Simulation summary

Calculations on a C atom (in a molecule with no bond to the surface; bonded to O and 2 C) of intact adsorbed acetone on a-SiO$_2$ with OH coverage of 4.1 nm⁻² (coverage 0.69 per nm²) with r2SCAN on r2SCAN+rVV10 geometries (remark: one small patch, and a learned potential made the glass; the surface is metastable, as it has a lower form; at best metastable, as a reacted form is lower; less sure, as electrons probably drifted into a level that the hole pulls down) yield a Bader charge of C (with the core hole, counting its charge) of -0.08 e and an adsorbate's gain of Bader electrons with the core hole (which overstates the charge transfer) of 0.11.